C4Se6 in P21/c / DD-RSH-CAM+SOC / calculated direct gap Eg,dir: 2.149 eV / median ħω of optical transitions: 5.216 eV